{"compound": "Pd₃Sr₂P₃", "space_group": "Immm, orthorhombic", "method": "r²SCAN", "states at the Fermi level per eV per atom of its element (Sr 4d)": 0.16, "states at the Fermi level per eV per atom of its element (Pd 4d)": 0.23, "states at the Fermi level per eV per atom of its element (P 3p)": 0.28}
{"compound": "C12H8B2Br2O2", "space_group": "P21/c", "method": "r²SCAN+rVV10 shifted to the HSE06 gap", "refractive index at long wavelengths": 1.91, "electronic permittivity": 3.66, "refractive index at 589 nm": 1.98, "birefringence at long wavelengths": 0.368, "birefringence at 589 nm": 0.409, "Abbe number": 17}